Calculations on CaO6SbTa in No. 216 with LDA+U yield a mean electron mass of 0.38 m_e. Calculations on Ba2O9SrTi3 in No. 99 with PBEsol+U yield a mean electron mass of 0.72 m_e. With GGA-PBEsol, we obtain for Ga2GeMgN4 in No. 82 a mean electron mass of 0.19 m_e. With GGA-PBE, we obtain for Ge5Si9 in No. 8 a mean electron mass of 0.26 m_e. With GGA-PBEsol, we obtain for Ba2HfO6Pb in No. 123 (+1.5% biaxial (001) strain at constant perpendicular cell length) a mean electron mass of 0.17 m_e. With GGA-PBE, we obtain for As2CrKO7 in No. 5 a mean electron mass of 0.72 m_e. Calculations on KIn2Cl3 in Immm with r2SCAN meta-GGA yield a mean electron mass of 0.53 m_e. Calculations on MnO3Ti in No. 161 (-1.5% biaxial strain parallel to (0001)) with r2SCAN meta-GGA (remark: doubtful) yield a mean electron mass of 2.38 m_e.